Computed values

r2SCAN meta-GGA predicts that MgHfN2 (P3m1) has a K_0 of 183 GPa.

vdW-DF3-opt1 predicts that AgAuCs2Te2 (P-6m2, no. 187) has a volume per atom of 36 Å³ per atom.

DFT (PBEsol) gives GeMgO3 (Pbca, no. 61) (ε_biax = -2.25% in the (001) plane) a conduction-band effective mass of 0.37 mₑ.

r2SCAN meta-GGA gives Al3CrNi2 (P4/mmm, no. 123) (ε_biax = -2% in the (001) plane) (remark: not the ground state) a lattice parameter a of 2.830 Å, a unit-cell edge length c of 9.242 Å, a density of 5.615 g/cm³, a mean nearest-neighbour distance of 2.501 Å, a shortest Cr–neighbor distance in the first coordination shell of 2.629 Å and a longest center-to-vertex distance in the Cr coordination polyhedron of 3.166 Å.

DFT (PBEsol) predicts that CoMo5W2 (Pmmm, no. 47) has a polycrystalline longitudinal elastic wave velocity v_l of 5.835 km s⁻¹, a v_t (polycrystal) of 3.001 km s⁻¹ and an elastic-constant Debye temperature T_D of 407.1 K.

r2SCANh predicts that In3Sb2As (I-4m2) has a computed band gap of 0.2 eV.

DFT-LDA gives MnFe3Pb4 (R3) a magnetization M of 1.3 μ_B/atom.

HSE06 hybrid DFT gives Br6CsI (C2/m, no. 12) (remark: doubtful: it relaxed to a cell whose proportions differ from the given one's by over 8%) a computed E_g^dir of 2.384 eV and a total-energy difference E − E_P-1 of 26.88 meV per atom.

HSE06@PBE predicts that Zn3SSeTe (Imm2) (+3% uniaxial strain along [010], other dimensions held) has a computed band gap of 1.8 eV.

HSE06 hybrid DFT predicts that tetragonal HfO2 (-1.6% [110] uniaxial strain) has an average lateral strain of 0.336 %.

LDA (VWN) gives La2S2Se (R-3m, no. 166) a hole effective mass (harmonic mean over directions) of 0.963 mₑ.

HSE06 hybrid DFT gives Pb4SSe2Te (F222, no. 22) (remark: doubtful) a 589 nm extinction coefficient of 1.386.